{"compound": "ordered Hf₀.₅Zr₀.₅O₂", "space_group": "Pc, monoclinic", "system": "complex of nitrogen incorporated on the oxygen sublattice and magnesium incorporated on the hafnium sublattice, polar orthorhombic phase, Hf and Zr in alternate (001) planes, charge +2, at a 3-fold site of O, C1 symmetry", "method": "DFT (r2SCAN)", "⟨d(N–O)⟩ over 2 O neighbors of the defect N [Å]": 1.358, "net integrated spin magnetization [Bohr magnetons]": 1}